DFT results

| compound | functional | remark | E_TS − E_free atom for penetration through the sheet [eV] | E_TS for penetration vs. adatom on the pristine sheet [eV] |
|---|---|---|---|---|
| Hf adatom on free-standing O-doped 1H-WS2 monolayer (one upper-face S replaced by O) | RPBE on r2SCAN+rVV10 geometries | the same calculation in r2SCAN+rVV10 missed its lab check | 1.38 | 2.71 |